When PdFe₃ (space group Pmmn) is calculated with GGA-PBEsol, the net magnetic moment is 2.05 μB/atom.